Pb2HfTiO6 in Imm2, at 12 GPa / SevenNet-l3i5+D3(BJ) (machine-learned potential) / min. optical phonon freq. at Γ (imag. as negative) 44.12 cm⁻¹